Formula & Functional & Remark & Result \\
\hline
film of GaAs (110) on ZnSiAs$_2$ (110) & HSE06 & not checked against measurements & valence band offset E$_v$(GaAs) − E$_v$(ZnSiAs$_2$) 0.13 eV; conduction band offset E$_c$(GaAs) − E$_c$(ZnSiAs$_2$) -0.23 eV \\
film of CaIn$_2$P$_2$ (10$\bar{1}$0) on TlSbTe$_2$ (10$\bar{1}$1) & r2SCAN+rVV10 with HSE06 band edges & - & valence band offset E$_v$(CaIn$_2$P$_2$) − E$_v$(TlSbTe$_2$) 0.24 eV \\